Simulation summary

Task: estimate the rev-vdW-DF2 result for the reaction RuCl2(CO)3* → RuCl(CO)3* + Cl* on Ru(0001) precovered with 23.6 B per nm² (1.02 nm² cell) (remark: the layer has a lower arrangement that the search missed; the saddle has no imaginary mode on a rigid slab; the search may have missed a lower arrangement of the layer; further bonds break past the saddle).
Answer: Ru-Cl distance in the transition state (breaking bond) 3.31 Å, net Bader charge on the adsorbate in the transition state -0.63 e and zero-point correction to the forward barrier -0.03 eV